Computed values

r²SCAN+rVV10 run on ThPtGe2Si (I4mm), (110) surface finished: surface energy = 1.33 J/m²
r²SCAN+rVV10 run on β-HNiZr (Cmcm), (130) face, spin-paired calculation finished: surface energy = 1.81 J/m²
DFT (r2SCAN) run on defect chalcopyrite Ga₂Te₄Zn, (101) face, alternative termination finished: surface energy = 0.43 J/m²
DFT (r2SCAN) run on Ir₂Lu₅ (C2/c), (111) face finished: surface energy = 1.16 J/m²
DFT-PBE run on YMgGa (P-62m), (11-21) surface finished: surface energy = 1.10 J/m²
DFT (r2SCAN) run on La3CuGeS7 (P63), (0001) surface (remark: may be polar) finished: surface energy = 0.77 J/m²
DFT (r2SCAN) run on Pd₂Si₂Y (I4/mmm), (001) face finished: surface energy = 1.78 J/m²
DFT (r2SCAN) run on hcp Ag (P6₃/mmc), (0001) face finished: surface energy = 0.92 J/m²; vs experiment: Ag (Fm-3m): mean surface energy = 1.14 J/m² (crystal-vapor)
r²SCAN+rVV10 run on O₅PbSi₂ (Pmn2₁), (010) face finished: surface energy = 0.33 J/m²
r²SCAN+D4 run on Cl₅GeY (C2/m), (001) face finished: surface energy = 0.12 J/m²
DFT (r2SCAN) run on Au₅Rb (P6/mmm), (20-21) face finished: surface energy = 0.69 J/m²
DFT-PBE run on CsIr₂Si₂ (I4/mmm), (001) face, alternative termination finished: surface energy = 0.46 J/m²